* the gas-phase dissociative electron attachment e⁻ + SnMe3I → SnMe3 + I⁻: B2GP-PLYP-D3(BJ)//ωB97X-D3(BJ) (remark: not checked against measurements) thermochemical threshold energy at 0 K 0.20 eV
* gas-phase dissociative ionization e⁻ + SiEt2Cl → SiEt2⁺ + Cl + 2 e⁻: ωB97M-V//ωB97X-D3(BJ) (remark: not checked against measurements) thermochemical threshold energy at 0 K 11.26 eV
* gas-phase EI fragmentation CoFCl + e⁻ → [CoCl]⁺ + F + 2e⁻: ωB97M-V//ωB97X-D3(BJ) (remark: not checked against measurements) thermochemical threshold energy at 0 K 13.71 eV
* dissociative ionization of gaseous CHF2CF2CH2F into CHF2CF2CHF + H⁺ + 2 e⁻ by electron impact, parent molecule: 1,1,2,2,3-pentafluoropropane: r2SCAN-D4//ωB97X-D3(BJ) thermochemical threshold energy at 0 K 17.65 eV
* dissociative ionization of gaseous FeI2(CO)4 into FeI(CO)4 + I⁺ + 2 e⁻ by electron impact: PBE0-D3(BJ)//ωB97X-D3(BJ) (remark: not checked against measurements; includes a large, rough spin-orbit shift) thermochemical threshold energy at 0 K 11.95 eV
* the gas-phase dissociative ionization e⁻ + MoCl4(OMe) → MoCl4 + OCH3⁺ (rearranged) + 2 e⁻: ωB97M-V//ωB97X-D3(BJ) (remark: not checked against measurements) thermochemical threshold energy at 0 K 9.29 eV
* gas-phase ion-pair formation e⁻ + MoEtCl → MoCl⁻ + C2H5⁺ + e⁻: ωB97M-V//ωB97X-D3(BJ) (remark: not checked against measurements; a ground state's spin is unsure) thermochemical threshold energy at 0 K 9.34 eV
* the gas-phase dissociative ionization e⁻ + GeH(OH)2 → Ge(OH)2⁺ + H + 2 e⁻: B2GP-PLYP-D3(BJ)//ωB97X-D3(BJ) (remark: not checked against measurements) thermochemical threshold energy at 0 K 10.70 eV